Q: What does PBEsol give for Pd2Au3CuSn6 (space group No. 164)?
A: The average DOS within approximately ±0.4 eV of the Fermi level is 0.376 states/eV per atom.

Q: What does r2SCAN+rVV10 give for Ga_Al in CrMn2Al (space group No. 123) (12.5% Ga substitution) (remark: doubtful)?
A: The average DOS within approximately ±0.4 eV of the Fermi level is 0.666 states/eV per atom, the spin polarisation near the Fermi level is -32.66 %, the total spin moment per cell is 33.02 Bohr magnetons and the largest local magnetic moment (spin contribution) is 3.685 Bohr magnetons.

Task: estimate the HSE06 result for ZrTi4VN6 (space group No. 1).
Answer: average DOS within approximately ±0.4 eV of the Fermi level 0.309 states/eV per atom

Task: estimate the HSE06 result for S_Se (next to 1 Mo and 2 Ti) in a sheet of Ti2ZrMoSe8 (1 out of 16).
Answer: average DOS within approximately ±0.4 eV of the Fermi level 0.162 states/eV per atom, spin polarisation near the Fermi level 70.69 %, total spin moment per cell 4.219 Bohr magnetons and largest local magnetic moment (spin contribution) 1.840 Bohr magnetons

Task: estimate the optB88-vdW result for MnTe2 (space group No. 63).
Answer: average DOS within approximately ±0.4 eV of the Fermi level 0.318 states/eV per atom and largest local magnetic moment (spin contribution) 3.207 Bohr magnetons
When MnTe2 (pyrite, Pa-3) is measured, the ordered moment is 5 μB (for Mn).

Task: estimate the r2SCAN+rVV10 result for neutral Si_i in HfCoSi (space group No. 129) (24 atoms per supercell).
Answer: average DOS within approximately ±0.4 eV of the Fermi level 0.498 states/eV per atom

Task: estimate the HSE06 result for Mg2LaSi2 (space group No. 123).
Answer: average DOS within approximately ±0.4 eV of the Fermi level 0.272 states/eV per atom

Task: estimate the HSE06 result for neutral H_i in Mg2FeGa3 (space group No. 194) (36 atoms per supercell).
Answer: average DOS within approximately ±0.4 eV of the Fermi level 0.223 states/eV per atom, spin polarisation near the Fermi level -7.70 %, total spin moment per cell 13.2 Bohr magnetons and largest local magnetic moment (spin contribution) 2.727 Bohr magnetons

Task: estimate the PBEsol result for neutral Pt_Y in Y2Pt3AgGe4 (space group No. 115) (30 atoms per supercell).
Answer: average DOS within approximately ±0.4 eV of the Fermi level 0.421 states/eV per atom

Task: estimate the PBEsol result for V6Zn2N (space group No. 123).
Answer: average DOS within approximately ±0.4 eV of the Fermi level 0.875 states/eV per atom

Task: estimate the HISS result for Ru2Al3 (space group No. 139).
Answer: average DOS within approximately ±0.4 eV of the Fermi level 0.175 states/eV per atom

Q: What does PBEsol give for I_Te (site 2 of 2) in La8Bi3Te4Se (space group No. 166) (1 out of 8)?
A: The average DOS within approximately ±0.4 eV of the Fermi level is 0.578 states/eV per atom.

Task: estimate the HSE06 result for neutral V_Ba (site 1 of 3) in Ba3Ca (space group No. 12) (32 atoms per supercell).
Answer: average DOS within approximately ±0.4 eV of the Fermi level 1.352 states/eV per atom

Task: estimate the WC result for Si_In in Mg4In3 (space group No. 176) (16.7% Si substitution).
Answer: average DOS within approximately ±0.4 eV of the Fermi level 0.427 states/eV per atom

Task: estimate the PBEsol result for Mo_W (next to 8 W) in TaW3 (space group No. 123) (1 out of 24).
Answer: average DOS within approximately ±0.4 eV of the Fermi level 0.403 states/eV per atom

Q: What does r2SCAN+D3(BJ) give for LaCu7O12 (space group No. 204)?
A: The average DOS within approximately ±0.4 eV of the Fermi level is 0.371 states/eV per atom.

Task: estimate the SG4 result for Zn_Al in IrCuAl2 (space group No. 225) (1 out of 16).
Answer: average DOS within approximately ±0.4 eV of the Fermi level 0.369 states/eV per atom

Task: estimate the r2SCAN result for Cr_Ti in hexagonal TiB2 (12.5% Cr substitution).
Answer: average DOS within approximately ±0.4 eV of the Fermi level 0.202 states/eV per atom, spin polarisation near the Fermi level 27.98 %, total spin moment per cell 1.745 Bohr magnetons and largest local magnetic moment (spin contribution) 1.922 Bohr magnetons

Q: What does MS2 give for neutral Ta_Ni in TaRhNi4 (space group No. 216) (24 atoms per supercell)?
A: The average DOS within approximately ±0.4 eV of the Fermi level is 0.830 states/eV per atom.

Task: estimate the HSE06 result for Sn_Al in Sr3NiAl3Ge2 (space group No. 189) (16.7% Sn substitution).
Answer: average DOS within approximately ±0.4 eV of the Fermi level 0.268 states/eV per atom

Q: What does PBEsol give for Zr_Ti in Ti2VAu (space group No. 131) (1 out of 16)?
A: The average DOS within approximately ±0.4 eV of the Fermi level is 1.020 states/eV per atom.

Q: What does r2SCAN give for As_O (next to 4 Cu) in Ag2Cu2O3 (space group No. 70) (1 out of 12)?
A: The average DOS within approximately ±0.4 eV of the Fermi level is 0.185 states/eV per atom, the spin polarisation near the Fermi level is -38.84 %, the total spin moment per cell is 3 Bohr magnetons and the largest local magnetic moment (spin contribution) is 0.552 Bohr magnetons.

Q: What does SCAN+rVV10 give for As_P (3-fold site) in Ba3Cu4P4 (space group No. 164) (1 out of 12)?
A: The average DOS within approximately ±0.4 eV of the Fermi level is 0.404 states/eV per atom.

Q: What does PBEsol give for RuRh2Pt (space group No. 139)?
A: The average DOS within approximately ±0.4 eV of the Fermi level is 1.162 states/eV per atom.

Task: estimate the BEEF-vdW result for Zr2VPdN (space group P4/mmm) (remark: doubtful: the cells may be in different spin or electronic states, so their differences needn't come from the stated change).
Answer: average DOS within approximately ±0.4 eV of the Fermi level 0.893 states/eV per atom

Task: estimate the HSE06 result for neutral Al_Ir in MoIr2Al8 (space group No. 71) (44 atoms per supercell).
Answer: average DOS within approximately ±0.4 eV of the Fermi level 0.237 states/eV per atom

Q: What does vdW-DF2 give for Bi_Ti in Ti6O (space group No. 12) (1 out of 24)?
A: The average DOS within approximately ±0.4 eV of the Fermi level is 1.046 states/eV per atom.

Task: estimate the HSE06 result for NbVMo8Si6 (space group No. 5).
Answer: average DOS within approximately ±0.4 eV of the Fermi level 0.478 states/eV per atom

Q: What does HSE06 give for a neutral Te vacancy (site 4 of 4) in W2TiMoTe8 (space group P-6m2) (36-atom cell)?
A: The average DOS within approximately ±0.4 eV of the Fermi level is 0.078 states/eV per atom.

Task: estimate the PBEsol result for Ba_Sr (8-fold site) in Sr6Zn5Al (space group No. 65) (16.7% Ba substitution).
Answer: average DOS within approximately ±0.4 eV of the Fermi level 0.686 states/eV per atom

Task: estimate the r2SCAN result for UFe2Si2 (space group No. 139).
Answer: average DOS within approximately ±0.4 eV of the Fermi level 0.674 states/eV per atom, spin polarisation near the Fermi level 27.12 % and largest local magnetic moment (spin contribution) 1.976 Bohr magnetons

Task: estimate the vdW-DF-cx result for a neutral S vacancy (site 7 of 7) in TiMo3S7Se (space group Pm) (24-atom cell).
Answer: average DOS within approximately ±0.4 eV of the Fermi level 0.416 states/eV per atom